Calculated properties

Within PBEsol, intermetallic Ti$_{2}$CuAl$_{3}$ in P3m1 is found to have a softest optical mode frequency at q = 0 (negative if unstable) of 67.92 cm-1. CsMgBr3 in P63/mmc was studied in vdW-DF3-opt1, where its softest optical mode frequency at q = 0 (negative if unstable) equals 37.13 cm-1. Within PBEsol, TaHfV$_{2}$N$_{4}$ (tantalum hafnium vanadium nitride) in Pmm2 is found to have a softest optical mode frequency at q = 0 (negative if unstable) of 147.3 cm-1, an electron-phonon coupling strength λ of 0.297 and an electronic MFP λ$_{e}$ (T = 300 K) of 4.274 nm. Within PBEsol, rutile VO$_{2}$ is found to have a softest optical mode frequency at q = 0 (negative if unstable) of -245.2 cm-1. Within SevenNet-l3i5+D3(BJ) (machine-learned potential), Xe in P6$_{3}$/mmc (4.5 GPa) is found to have a softest optical mode frequency at q = 0 (negative if unstable) of 27.80 cm-1. Within PET-OMAD-S+D3(BJ) (machine-learned potential), YInAl$_{2}$N$_{4}$ (yttrium indium aluminum nitride) in I-4 ((001) biaxial strain, ε = +1.5%) is found to have a softest optical mode frequency at q = 0 (negative if unstable) of 146.9 cm-1. intermetallic WPdNi$_{4}$ in F-43m was studied in r²SCAN, where its softest optical mode frequency at q = 0 (negative if unstable) equals 105.5 cm-1. InAl$_{2}$BSb$_{4}$ in Amm2 was studied in PBEsol, where its softest optical mode frequency at q = 0 (negative if unstable) equals 21.70 cm-1. Within HSE03, SrMgAgSn2 in I-4m2 (+3% uniaxial strain along [001], other dimensions held) is found to have a softest optical mode frequency at q = 0 (negative if unstable) of 45.25 cm-1. Within GAM, RbNbCl6 in R-3 (at 8 GPa) is found to have a softest optical mode frequency at q = 0 (negative if unstable) of 81.79 cm-1, a mean high-frequency relative permittivity of 4.530, a zero-frequency electronic refractive index (directional average) of 2.128 and a n$_{e}$ − n$_{o}$ of -0.002. intermetallic TaRuNiZn in F-43m was studied in r²SCAN, where its softest optical mode frequency at q = 0 (negative if unstable) equals 172.6 cm-1. Ba$_{2}$CoSi (barium cobalt silicide) in R3m was studied in HSE06, where its softest optical mode frequency at q = 0 (negative if unstable) equals -60.59 cm-1. Within SevenNet-0 (machine-learned potential), Ba$_{2}$CdF$_{6}$ (barium cadmium fluoride) in Immm is found to have a softest optical mode frequency at q = 0 (negative if unstable) of 37.95 cm-1. intermetallic LaW$_{2}$Al$_{4}$ in I4/mmm was studied in MACE-MPA-0 (machine-learned potential), where its softest optical mode frequency at q = 0 (negative if unstable) equals 78.35 cm-1. Within PET-OMat-S (machine-learned potential), Ca4AgZn in P4/mmm is found to have a softest optical mode frequency at q = 0 (negative if unstable) of 47.03 cm-1. Ga2CS in I-42d (on the lattice of Al2CS) was studied in PBEsol, where its softest optical mode frequency at q = 0 (negative if unstable) equals 111.7 cm-1, its mean high-frequency relative permittivity equals 7.879 and its zero-frequency electronic refractive index (directional average) equals 2.807. Zr2As in I4/mmm was studied in HSE06, where its softest optical mode frequency at q = 0 (negative if unstable) equals 93.84 cm-1. Within PET-OMAD-S (machine-learned potential), Sc7InN8 in P4/mmm is found to have a softest optical mode frequency at q = 0 (negative if unstable) of 87.30 cm-1. infinite-layer CaCuO$_{2}$ (uniaxial [100] strain of +2%) was studied in r²SCAN, where its softest optical mode frequency at q = 0 (negative if unstable) equals 132.0 cm-1. Within rVV10, NaZnCl$_{3}$ (sodium zinc chloride) in Cmc2$_{1}$ is found to have a softest optical mode frequency at q = 0 (negative if unstable) of 29.35 cm-1. Within PET-MAD-S 1.6 (machine-learned potential), MgZnSe$_{2}$ (magnesium zinc selenide) in Pmma is found to have a softest optical mode frequency at q = 0 (negative if unstable) of 35.72 cm-1, an isotropic average of the lattice thermal conductivity tensor at room temperature of 3.683 W/m·K and a κ$_{l}$,avg (300 K, no isotope scattering) of 3.766 W/m·K. NaCuF$_{6}$ (sodium copper fluoride) in R-3m (1.5 GPa) was studied in PBEsol, where its softest optical mode frequency at q = 0 (negative if unstable) equals -64.98 cm-1. Rb$_{2}$HgF$_{5}$ (rubidium mercury fluoride) in P4/mmm was studied in r²SCAN, where its softest optical mode frequency at q = 0 (negative if unstable) equals 36.78 cm-1. Mn$_{2}$B (manganese boride) in I4/mcm was studied in HSEsol, where its softest optical mode frequency at q = 0 (negative if unstable) equals 26.91 cm-1. HgO in P3221 (+0.8% uniaxial strain along [0001]) was studied in r2SCAN+D3(BJ), where its softest optical mode frequency at q = 0 (negative if unstable) equals 38.88 cm-1. KGaTe$_{2}$ (potassium gallium telluride) in I4/mcm was studied in PBEsol, where its softest optical mode frequency at q = 0 (negative if unstable) equals 56.30 cm-1. intermetallic CrAu$_{5}$ in P4/mmm was studied in r²SCAN (remark: not the ground state), where its softest optical mode frequency at q = 0 (negative if unstable) equals 38.70 cm-1. SnSiO$_{3}$ in R-3 was studied in PET-OMat-S (machine-learned potential), where its softest optical mode frequency at q = 0 (negative if unstable) equals 105.0 cm-1, its isotropic average of the lattice thermal conductivity tensor at room temperature equals 8.599 W/m·K, its lattice thermal conductivity κ$_{⊥}$ (normal to c) at room temperature equals 12.57 W/m·K, its c-axis component of the lattice thermal conductivity tensor at room temperature equals 0.660 W/m·K and its κ$_{l}$,avg (300 K, no isotope scattering) equals 8.806 W/m·K. Within PET-OMat-S (machine-learned potential), intermetallic Ti$_{6}$IrPd in I4/mmm is found to have a softest optical mode frequency at q = 0 (negative if unstable) of 95.17 cm-1. NaAlSe$_{2}$ (sodium aluminum selenide) in C2/c (+1.6% biaxial strain in (001), no Poisson relaxation) was studied in PET-OMat-S+D3(BJ) (machine-learned potential) (remark: doubtful: it relaxed to a cell whose proportions differ from the given one's by over 8%), where its softest optical mode frequency at q = 0 (negative if unstable) equals 83.22 cm-1. Within PBEsol, Ag$_{2}$CuSbTe$_{4}$ in I-42m (uniaxial [100] strain of +1%) is found to have a softest optical mode frequency at q = 0 (negative if unstable) of 37.31 cm-1. Ta$_{2}$Nb$_{2}$CN in Imm2 was studied in PET-OMat-S (machine-learned potential), where its softest optical mode frequency at q = 0 (negative if unstable) equals 120.5 cm-1.